HSE06 gives a Si vacancy near the interface of HfO2/SiO2 on Si(110) (0.8 Å into the Si from interface 1, the upper (110) face of Si against SiO2, at a site bonded to 1 O + 3 Si) (remark: one site in one model; this method missed its lab check) an isotropic Si-29 hyperfine coupling of the atom with the most spin (charge state +1) of -232.4 MHz.
HSE06 gives a regular Si-Si bond with added H and OH near the interface of SiO2 on Si(001) (model 3) (1.6 Å into the Si from interface 1) (remark: one site in one model; its rebonding leaves an atom further out short of a bond; its depth differs with its charge; this method missed its lab check) an isotropic Si-29 hyperfine coupling of the atom with the most spin (charge state +1) of -215.5 MHz.
HSE06 gives an N vacancy near the interface of Si3N4 on Si(111) (2.4 Å into the amorphous Si3N4 from interface 1, at a site bonded to 3 Si) (remark: one site in one model; this method missed its lab check) an isotropic Si-29 hyperfine coupling of the atom with the most spin (charge state 0) of -690.7 MHz.
HSE06 predicts that a silicon vacancy near the interface of SiO2 with the (001) surface of relaxed Si0.25Ge0.75 (1.0 Å into the Si0.25Ge0.75 from interface 1, at a site bonded to 1 Ge + 1 O + 2 Si) (remark: one site in one model; this method missed its lab check) has an isotropic Si-29 hyperfine coupling of the atom with the most spin (charge state -1) of -276.1 MHz.
HSE06 predicts that Si on C's site near the interface of nitrided SiO2 on the polar faces of 4H-SiC (0.4 Å into the 4H-SiC from interface 2, the C face, (000-1), of 4H-SiC against nitrided SiO2, at a site bonded to 1 O + 3 Si) (remark: one site in one model; this method missed its lab check) has an isotropic Si-29 hyperfine coupling of the atom with the most spin (charge state +1) of 3.8 MHz.
HSE06 gives an N vacancy near the interface of Si3N4 on the polar faces of GaN (2.2 Å into the amorphous Si3N4 from interface 2, the N face, (000-1), of GaN against Si3N4, at a site bonded to 3 Si) (remark: one site in one model; its rebonding leaves an atom further out short of a bond; this method missed its lab check) an isotropic Si-29 hyperfine coupling of the atom with the most spin (charge state +2) of -254.7 MHz.
HSE06 gives a Si dangling bond (backed by two Si and one O) with added S near the interface of SiO2 on Si0.75Ge0.25(001) strained to Si (0.8 Å into the Si0.75Ge0.25 from interface 2) (remark: one site in one model; the passivant also bonds to other atoms; this method missed its lab check) an isotropic Si-29 hyperfine coupling of the atom with the most spin (charge state 0) of -255.3 MHz.
HSE06 gives an N vacancy with added 2 F near the interface of Si2N2O on Si(001) (0.2 Å into the Si from interface 1) (remark: one site in one model; this method missed its lab check) an isotropic Si-29 hyperfine coupling of the atom with the most spin (charge state +2) of -260.8 MHz.